Simulation summary

SnScAgSe$_{3}$ [Pnma] by r2SCAN+rVV10 => ΔE(VB1–VB2) 0.00 eV
KZnAs [P-6m2] by r2SCAN+rVV10 => ΔE(VB1–VB2) 0.00 eV
C$_{12}$H$_{14}$N$_{2}$O$_{2}$S$_{2}$ [P$\bar{1}$] by r2SCAN+rVV10 => ΔE(VB1–VB2) 0.00 eV
TlScP2S6 [Fdd2] by r2SCAN+rVV10 => ΔE(VB1–VB2) 0.00 eV
AgLaOTe [P4/nmm] by r²SCAN => ΔE(VB1–VB2) 0.00 eV
TiOCl$_{3}$ [P2$_{1}$] by r2SCAN+rVV10 => ΔE(VB1–VB2) 0.00 eV
NaGeNbO$_{5}$ [P2$_{1}$/c] by r²SCAN => ΔE(VB1–VB2) 0.01 eV
C6H15Cl3N3Sc [P21/m] by r2SCAN+rVV10 => ΔE(VB1–VB2) 0.00 eV
C$_{16}$H$_{12}$O$_{10}$ [P$\bar{1}$] by r2SCAN+rVV10 => ΔE(VB1–VB2) 0.02 eV
BiNaRbCs [P$\bar{3}$m1] by r2SCAN+rVV10 => ΔE(VB1–VB2) 0.00 eV
ThCe$_{2}$O$_{6}$ [I4/mmm] by r²SCAN => ΔE(VB1–VB2) 0.14 eV
K$_{2}$RbCs$_{3}$As$_{2}$ [P3m1] by r2SCAN+rVV10 => ΔE(VB1–VB2) 0.07 eV
C$_{4}$H$_{6}$N$_{8}$O$_{8}$ [P2$_{1}$] by r2SCAN+rVV10 => ΔE(VB1–VB2) 0.01 eV
V$_{2}$K$_{2}$Rb$_{2}$O$_{7}$ [C2/m] by r²SCAN => ΔE(VB1–VB2) 0.07 eV
BiY$_{3}$O$_{6}$ [Cmc2$_{1}$] by r²SCAN => ΔE(VB1–VB2) 0.72 eV
FrHF$_{2}$ [I4/mcm] by r²SCAN => ΔE(VB1–VB2) 0.06 eV
ScCd$_{2}$CsBr$_{8}$ [C2/m] by r2SCAN+rVV10 => ΔE(VB1–VB2) 0.19 eV
Dy$_{3}$NdS$_{6}$ [P2$_{1}$/m] by r²SCAN => ΔE(VB1–VB2) 0.34 eV
WYN$_{3}$ [Cmcm] by r²SCAN => ΔE(VB1–VB2) 0.21 eV
TbSeO$_{3}$Cl [Pnma] by r²SCAN => ΔE(VB1–VB2) 0.00 eV
MgIn4S7 [P-3m1] by r2SCAN+rVV10 => ΔE(VB1–VB2) 0.12 eV
Na2CdPd2O6 [C2/m] by r²SCAN => ΔE(VB1–VB2) 0.16 eV
(C$_{6}$H$_{10}$N$_{2}$)Cl$_{2}$ [P$\bar{1}$] by r2SCAN+rVV10 => ΔE(VB1–VB2) 0.31 eV
AgTaS3 [Pnma] by r²SCAN => ΔE(VB1–VB2) 0.00 eV
TlLiO$_{2}$ [I4$_{1}$/amd] by r²SCAN => ΔE(VB1–VB2) 0.00 eV
AgBO$_{2}$ [Cc] by r²SCAN => ΔE(VB1–VB2) 1.48 eV
AlBaSi$_{5}$O$_{2}$N$_{7}$ [P1] by r²SCAN => ΔE(VB1–VB2) 0.58 eV
SnMgF$_{4}$ [P$\bar{1}$] by r²SCAN => ΔE(VB1–VB2) 1.24 eV
TiAu$_{3}$NaSe$_{4}$ [P$\bar{4}$3m] by r2SCAN+rVV10 => ΔE(VB1–VB2) 0.00 eV
PrRbSe$_{4}$ [P4/nbm] by r2SCAN+rVV10 => ΔE(VB1–VB2) 0.66 eV
C3H6LiO7P [P-1] by r2SCAN+rVV10 => ΔE(VB1–VB2) 0.01 eV
Ga$_{2}$LaBr$_{5}$ [C2/c] by r2SCAN+rVV10 => ΔE(VB1–VB2) 0.00 eV